Calculated properties

According to GGA-PBEsol, hexagonal BaNiGa in P-6m2 has a volume of 24.1 Å³ per atom. According to HSE06 hybrid DFT, rhombohedral ZnScS2 in R-3m has a volume of 17.6 Å³ per atom.